DFT results

Compound & System & Functional & Remark & log10 of the surface reaction rate constant relative to the adsorbed state, k in s⁻¹, T = 250 °C \\
\hline
amorphous Si3N4 with 4.3×10¹⁴ cm⁻² NH2 and 4.3×10¹⁴ cm⁻² NH & reaction Ru(tmm)(CO)3 → Ru(tmm)(CO)2* + CO (Ru(tmm)(CO)3 = tricarbonyl(trimethylenemethane)ruthenium) at a full inhibitor layer of benzenethiol (bound by PhSH + NH2* → C6H5S* + NH3; 3.4 per nm²), less one molecule per cell,, 1.16 nm² periodic slab, gas held at 10 Pa & transition-state theory on HSE06-D3(BJ)//r2SCAN+rVV10 & not checked against measurements; an unconfirmed saddle; its edge-sharing tetrahedra may be unusually reactive; one patch of a glass that a learned potential made; the slab has a lower form; with estimated vibrations & -9.1 \\